Compound, Space group, Case, Theory, Remark, E_f [eV]
TiTa2NbAl12, "Pmmm, no. 47", "Al_Ta^0 defect, supercell size: 32 atoms, reference: pure elements", LAK, doubtful: it includes the strain energy of another functional's geometry, 2.50